NiRu₃Si₈ (space group No. 221) was studied in r²SCAN (remark: doubtful: it includes the strain energy of another functional's geometry), where its enthalpy of formation equals -0.30 eV/atom.
A sheet of Al4InGaTe3Se3 was studied in GGA-PBEsol, where its enthalpy of formation equals -0.45 eV/atom.